DFT (r2SCAN) predicts that an In atom (bonded to 5 O; to 6 O without the defect; 3.37 Å from the defect) at an O vacancy holding two H (charge +2; as one H on metal and a hydroxyl; the missing O was bonded to 2 In and 1 Zn; nearest metals In at 2.0 Å, In at 2.1 Å, Zn at 2.3 Å, In at 3.2 Å and Zn at 3.3 Å) in amorphous indium gallium zinc oxide with an atomic ratio of In:Ga:Zn = 5:1:3 (remark: not checked against measurements; a learned potential made the glass; without the cell's charged background, about 0.2 eV higher per unit of positive charge; with the core hole its sign may differ) has an initial-state In 1s binding-energy shift (relative to its element's mean in the defect-free film) of 0.28 eV and an initial-state In 1s binding-energy shift (relative to the same atom without the defect) of -0.04 eV.